Simulation summary

[SevenNet-0 (machine-learned potential)] PtNi7Ge4 (P-3m1): C11 = 205.0 GPa, C12 = 226.3 GPa, C13 = 119.5 GPa, C33 = 222.1 GPa, C44 = 13.20 GPa
[GGA-PBEsol] PbRbIBr2 (Cmc21, orthorhombic): m_e* = 0.48 m0
[GGA-PBEsol] PbBaGe2O6 (Fm-3m, cubic), using the SrPbGe2O6 cell parameters: N(E) within ~0.2 eV of E_F = 0.077 states/eV per atom, Voigt–Reuss–Hill shear modulus = 132.7 GPa, VRH-averaged elastic modulus E = 329.6 GPa, C11 = 341.3 GPa, C12 = 148.9 GPa, C44 = 164.6 GPa
[rev-vdW-DF2] N (P63/mmc), -1% biaxial strain in the (0001) plane (remark: doubtful): directionally averaged hole effective mass (harmonic mean) = 3.404 m0